Computed values

- clean (110) surface of molybdenum, MoCl5 adsorbed on a full inhibitor layer of p-toluidine (bound by toluidine → C7H8N* + ½ H2; 2.0 per nm²), less one molecule per cell,, A = 1.54 nm² per cell: r2SCAN+rVV10 shortest distance from the molecule's Cl to the surface's Mo 2.50 angstrom, shortest Mo(molecule)–Mo(surface) distance 2.58 angstrom, Mo height of the precursor above the pristine layer's top heavy atom 0.1 angstrom, sum of the Bader net atomic charges over the adsorbed molecule -1.91 e